First-principles data

Calculations on Ti₅P₂Te₄ (No. 166) with r²SCAN+rVV10 yield an imaginary part of the interband dielectric function at 0.5 eV of 36, an imaginary part of the interband dielectric function at 0.75 eV of 49, an imaginary part of the interband dielectric function at 1 eV of 35, an imaginary part of the interband dielectric function at 1.25 eV of 30, an imaginary part of the interband dielectric function at 1.5 eV of 22 and an imaginary part of the interband dielectric function at 2 eV of 16. With DFT-r2SCAN, we obtain for ScNi₂Pd (No. 123) an imaginary part of the interband dielectric function at 3 eV of 18 and an imaginary part of the interband dielectric function at 5 eV of 6.3. Calculations on Sc₂AuZn (No. 123) with DFT-r2SCAN yield an imaginary part of the interband dielectric function at 0.5 eV of 115, an imaginary part of the interband dielectric function at 0.75 eV of 52, an imaginary part of the interband dielectric function at 1 eV of 22, an imaginary part of the interband dielectric function at 1.25 eV of 14, an imaginary part of the interband dielectric function at 1.5 eV of 13 and an imaginary part of the interband dielectric function at 2 eV of 11. Calculations on ZrPd₂Zn₃ (No. 191) with DFT-r2SCAN yield an imaginary part of the interband dielectric function at 0.5 eV of 75, an imaginary part of the interband dielectric function at 0.75 eV of 39, an imaginary part of the interband dielectric function at 1 eV of 26, an imaginary part of the interband dielectric function at 1.25 eV of 24, an imaginary part of the interband dielectric function at 1.5 eV of 25 and an imaginary part of the interband dielectric function at 2 eV of 16. With DFT-r2SCAN, we obtain for Ta₅Mo₄Au (No. 123) an imaginary part of the interband dielectric function at 3 eV of 19 and an imaginary part of the interband dielectric function at 5 eV of 16. Calculations on Sc₄AsPS₂ (No. 10) with DFT-r2SCAN yield an imaginary part of the interband dielectric function at 0.5 eV of 4.3, an imaginary part of the interband dielectric function at 0.75 eV of 3.3, an imaginary part of the interband dielectric function at 1 eV of 1.9, an imaginary part of the interband dielectric function at 1.25 eV of 1.4, an imaginary part of the interband dielectric function at 1.5 eV of 1.9 and an imaginary part of the interband dielectric function at 2 eV of 4.6. With DFT-r2SCAN, we obtain for ordered BaIn₂Ga₁.₅Al₀.₅ (No. 115) an imaginary part of the interband dielectric function at 3 eV of 14 and an imaginary part of the interband dielectric function at 5 eV of 4.4. Calculations on AgInSn (No. 1) with DFT-r2SCAN yield an imaginary part of the interband dielectric function at 3 eV of 10 and an imaginary part of the interband dielectric function at 5 eV of 2.9. With DFT-r2SCAN, we obtain for Zr₂ZnAl₃ (No. 166) an imaginary part of the interband dielectric function at 0.5 eV of 43, an imaginary part of the interband dielectric function at 0.75 eV of 33, an imaginary part of the interband dielectric function at 1 eV of 31, an imaginary part of the interband dielectric function at 1.25 eV of 29, an imaginary part of the interband dielectric function at 1.5 eV of 28 and an imaginary part of the interband dielectric function at 2 eV of 29. With DFT-r2SCAN, we obtain for Cu₂Zn₈Al (No. 12) an imaginary part of the interband dielectric function at 0.5 eV of 172, an imaginary part of the interband dielectric function at 0.75 eV of 66, an imaginary part of the interband dielectric function at 1 eV of 43, an imaginary part of the interband dielectric function at 1.25 eV of 29, an imaginary part of the interband dielectric function at 1.5 eV of 25 and an imaginary part of the interband dielectric function at 2 eV of 15. With DFT-r2SCAN, we obtain for Ca₃Mg₂ (No. 43) an imaginary part of the interband dielectric function at 3 eV of 2.6 and an imaginary part of the interband dielectric function at 5 eV of 2.7. With DFT-r2SCAN, we obtain for Mg₂Au₃Zn₄ (No. 12) an imaginary part of the interband dielectric function at 0.5 eV of 58, an imaginary part of the interband dielectric function at 0.75 eV of 49, an imaginary part of the interband dielectric function at 1 eV of 47, an imaginary part of the interband dielectric function at 1.25 eV of 46, an imaginary part of the interband dielectric function at 1.5 eV of 39 and an imaginary part of the interband dielectric function at 2 eV of 23. Calculations on Ca₂Rh₅B₂Sb (No. 127) with DFT-r2SCAN yield an imaginary part of the interband dielectric function at 3 eV of 12 and an imaginary part of the interband dielectric function at 5 eV of 9.9. With DFT-r2SCAN, we obtain for Ca₂PdAuN (No. 123) an imaginary part of the interband dielectric function at 3 eV of 8.5 and an imaginary part of the interband dielectric function at 5 eV of 4.0. With DFT-r2SCAN, we obtain for niobium dioxide (NbO₂) (No. 12) an imaginary part of the interband dielectric function at 3 eV of 3.3 and an imaginary part of the interband dielectric function at 5 eV of 2.9. Calculations on EuMg2 (P63/mmc) with DFT-r2SCAN yield an imaginary part of the interband dielectric function at 3 eV of 6.9 and an imaginary part of the interband dielectric function at 5 eV of 2.8. Calculations on W₂Rh₃Ir₃ (No. 187) with DFT-r2SCAN yield an imaginary part of the interband dielectric function at 0.5 eV of 69, an imaginary part of the interband dielectric function at 0.75 eV of 44, an imaginary part of the interband dielectric function at 1 eV of 36, an imaginary part of the interband dielectric function at 1.25 eV of 32, an imaginary part of the interband dielectric function at 1.5 eV of 32 and an imaginary part of the interband dielectric function at 2 eV of 37. With DFT-r2SCAN, we obtain for YRh₂Pt₃ (No. 65) an imaginary part of the interband dielectric function at 0.5 eV of 102, an imaginary part of the interband dielectric function at 0.75 eV of 74, an imaginary part of the interband dielectric function at 1 eV of 67, an imaginary part of the interband dielectric function at 1.25 eV of 38, an imaginary part of the interband dielectric function at 1.5 eV of 32 and an imaginary part of the interband dielectric function at 2 eV of 21. Calculations on Sc2GaAl (P4/mmm) with DFT-r2SCAN yield an imaginary part of the interband dielectric function at 0.5 eV of 11, an imaginary part of the interband dielectric function at 0.75 eV of 14, an imaginary part of the interband dielectric function at 1 eV of 21, an imaginary part of the interband dielectric function at 1.25 eV of 36, an imaginary part of the interband dielectric function at 1.5 eV of 32 and an imaginary part of the interband dielectric function at 2 eV of 28. Calculations on BaCa₂LaIn₄ (No. 166) with DFT-r2SCAN yield an imaginary part of the interband dielectric function at 0.5 eV of 54, an imaginary part of the interband dielectric function at 0.75 eV of 31, an imaginary part of the interband dielectric function at 1 eV of 18, an imaginary part of the interband dielectric function at 1.25 eV of 19, an imaginary part of the interband dielectric function at 1.5 eV of 22 and an imaginary part of the interband dielectric function at 2 eV of 20. Calculations on WCr₂Al (No. 225) with DFT-r2SCAN yield an imaginary part of the interband dielectric function at 3 eV of 39 and an imaginary part of the interband dielectric function at 5 eV of 12. Calculations on NiRh2S4 (Imma) with DFT-r2SCAN yield an imaginary part of the interband dielectric function at 3 eV of 14 and an imaginary part of the interband dielectric function at 5 eV of 5.6. With DFT-r2SCAN, we obtain for ZrCoNi₂ (No. 123) an imaginary part of the interband dielectric function at 0.5 eV of 25, an imaginary part of the interband dielectric function at 0.75 eV of 21, an imaginary part of the interband dielectric function at 1 eV of 20, an imaginary part of the interband dielectric function at 1.25 eV of 23, an imaginary part of the interband dielectric function at 1.5 eV of 24 and an imaginary part of the interband dielectric function at 2 eV of 51. Calculations on Ta₃Nb₂Mo₂ (No. 166) with DFT-r2SCAN yield an imaginary part of the interband dielectric function at 3 eV of 19 and an imaginary part of the interband dielectric function at 5 eV of 20. With DFT-r2SCAN, we obtain for HfTi2Al5 (I4/mmm) an imaginary part of the interband dielectric function at 3 eV of 17 and an imaginary part of the interband dielectric function at 5 eV of 12. Calculations on LaPt₃Ga₂ (No. 191) with DFT-r2SCAN yield an imaginary part of the interband dielectric function at 3 eV of 6.7 and an imaginary part of the interband dielectric function at 5 eV of 12. Calculations on W₃O₈ (No. 65) with r²SCAN+U yield an imaginary part of the interband dielectric function at 0.5 eV of 3.6, an imaginary part of the interband dielectric function at 0.75 eV of 4.2, an imaginary part of the interband dielectric function at 1 eV of 4.6, an imaginary part of the interband dielectric function at 1.25 eV of 3.7, an imaginary part of the interband dielectric function at 1.5 eV of 2.4 and an imaginary part of the interband dielectric function at 2 eV of 1.0. With DFT-r2SCAN, we obtain for LaSnSi (No. 63) an imaginary part of the interband dielectric function at 3 eV of 13 and an imaginary part of the interband dielectric function at 5 eV of 7.7. With DFT-r2SCAN, we obtain for Pt₆ZnBi (No. 123) an imaginary part of the interband dielectric function at 0.5 eV of 24, an imaginary part of the interband dielectric function at 0.75 eV of 27, an imaginary part of the interband dielectric function at 1 eV of 34, an imaginary part of the interband dielectric function at 1.25 eV of 45, an imaginary part of the interband dielectric function at 1.5 eV of 40 and an imaginary part of the interband dielectric function at 2 eV of 40. With DFT-r2SCAN, we obtain for Ba₃Au₄In₄ (No. 71) an imaginary part of the interband dielectric function at 0.5 eV of 70, an imaginary part of the interband dielectric function at 0.75 eV of 44, an imaginary part of the interband dielectric function at 1 eV of 34, an imaginary part of the interband dielectric function at 1.25 eV of 24, an imaginary part of the interband dielectric function at 1.5 eV of 19 and an imaginary part of the interband dielectric function at 2 eV of 10. With DFT-r2SCAN, we obtain for Heusler LiPd₂Ge (No. 225) an imaginary part of the interband dielectric function at 3 eV of 6.6 and an imaginary part of the interband dielectric function at 5 eV of 7.6. With DFT-r2SCAN, we obtain for CaPt₂As₂ (No. 129) an imaginary part of the interband dielectric function at 3 eV of 8.2 and an imaginary part of the interband dielectric function at 5 eV of 6.8.